First-principles data

crystal & system & functional & remark & isotropic ¹³C hyperfine coupling a [MHz] & axial ¹³C hyperfine coupling b (A∥ = a + 2b) [MHz] \\
\hline
4H-CSi & defect pair of As incorporated on the Si sublattice and a C monovacancy, 4H polytype, charge +2, spin 1/2, on the hexagonal site of C and the hexagonal site of Si, about C3v symmetry, nucleus: C with 4 Si at 1.84 to 1.91 Å, 4.74 Å from the atom with the most spin, mean of 3 alike & r2SCAN on HSE06 geometries & in a test radical the isotropic part was over 25% off the all-electron value & 12.7 & 3.32 \\